Calculated properties

the tetragonal PtAgCu2(100) surface in #139 (8.0 Å film) was studied in WC (remark: doubtful: it includes the strain energy of another functional's geometry), where its surface energy per unit area equals 1.86 J m⁻².
Within PBEsol, monoclinic V2W2BC3 in #8 is found to have a DOS within ~0.4 eV of EF of 0.500 states/eV per atom.
the hexagonal ScNi2Sb(10-10) surface in #194 (10.9 Å film) was studied in EV93, where its vacuum work function equals 3.02 eV.
monoclinic Tl2TiCl2Br4 in #12 was studied in PBEsol, where its heat of formation equals -1.26 eV/atom.
Within r²SCAN, the (100) surface of Rb2CrCl4 in I4/mmm (7.4 Å film) is found to have a largest atomic spin magnetic moment of 3.611 Bohr magnetons.
Within r2SCAN+D3(BJ)-ATM, the tetragonal Hg2ZnSTe2(100) surface in #119 (10.9 Å film) is found to have a surface energy per unit area of 0.31 J m⁻².
the trigonal FeCo4Ni(11-20) surface in #156 (3.7 Å film) was studied in PBEsol (remark: doubtful), where its net magnetic moment μ equals 1.77 μB per atom.
hexagonal TaSnSe2 in #194 was studied in PBEsol (remark: doubtful), where its DOS within ~0.2 eV of EF equals 0.380 states/eV per atom.
Within rev-vdW-DF2, a (110) film of Y2CuGa (about 7 Å thick, with Al for the outermost Ga) is found to have a DOS within ~0.2 eV of EF of 0.734 states/eV per atom.
Within HISS, the orthorhombic AgSbS2(100) surface in #62 (15.4 Å film) is found to have an IP of 6.38 eV.
the orthorhombic ordered CdS0.75Se0.25(110) surface in #31 (10.9 Å film) was studied in HSE06, where its calculated lowest direct bandgap equals 2.510 eV.
Within r²SCAN, a silver dopant on a magnesium site in tetragonal BaCaMg in #107 (1 in 9) is found to have a unit-cell parameter a of 4.149 Å, a c lattice constant of 14.50 Å, a mean distance between the dopant and its 12 nearest neighbours of 3.733 Å and a per-atom volume change ΔV/V0 of -1.470 %.
the tetragonal ordered Sr0.8Ca0.2O(110) surface in #87 (16.9 Å film) was studied in HSE06, where its calculated bandgap energy equals 3.35 eV.
the scheelite-type BaMoO4(001) surface (6.3 Å film) was studied in LDA (remark: doubtful: it includes the strain energy of another functional's geometry), where its surface energy per unit area equals 0.56 J m⁻².
Within r²SCAN, the tetragonal Ba2La4As3N2(101) surface in #139 (14.3 Å film) is found to have a ⟨dNN⟩ of 2.664 Å, a geometric slab thickness excluding atomic radii of 13.57 Å and a shortest interatomic distance of 2.245 Å.
Within r²SCAN, the cubic SrCaPtAu(110) surface in #216 (5.1 Å film) (remark: doubtful) is found to have a DOS within ~0.2 eV of EF of 0.428 states/eV per atom.
An aluminum dopant on a carbon site (site 1 of 2) in monoclinic SrZnC2N4 in #11 (1 in 8) was studied in PBEsol, where its substitution energy equals 3.11 eV.
The (001) surface of W2Pt4Ni3 in C2/m (15.1 Å film) was studied in BLYP (remark: doubtful: it includes the strain energy of another functional's geometry), where its surface energy per unit area equals 1.47 J m⁻².
Within HSE06, a phosphorus dopant on a selenium site in a sheet of ordered MoSSe0.5Te0.5 (1 in 6) is found to have a unit-cell parameter a of 3.270 Å, a unit-cell parameter b of 5.634 Å, a thickness t measured between outermost atomic centres of 3.631 Å, a mean distance between the dopant and its 3 nearest neighbours of 2.376 Å and a relative change in area per atom of 0.209 %.
Si substituting for Ga (site 4 of 5) in In3Ga5Se6S2 in Pm (1 in 10) was studied in HSE06+D3(BJ), where its calculated widest DOS gap near the Fermi level EF equals 0.948 eV and its calculated E_gap (HOMO-LUMO) equals 0.000 eV.
A (110) film of La3CuO6 (about 10 Å thick (on the ordered crystal's own axes), with Se for the outermost O) was studied in PBEsol, where its IP equals 5.55 eV.
Within r²SCAN, a neutral aluminum antisite on the copper site (next to 6 Al, 4 Cu and 2 Ni) in monoclinic NiCu5Al4 in #8 (30-atom cell) is found to have an average displacement of first-nearest-neighbor atoms away from the defect site of 0.037 Å and a max. displacement of host atoms of 0.167 Å.
Within HSE06, tetragonal Rh8Ni in #139 is found to have a calculated bandgap energy of 0.00 eV.
Within HSE12s, a (111)-oriented slab of Pd6Zn2B (about 9 Å thick (on the ordered crystal's own axes), with Pt for the outermost Pd) (remark: doubtful) is found to have a DOS within ~0.2 eV of EF of 0.276 states/eV per atom.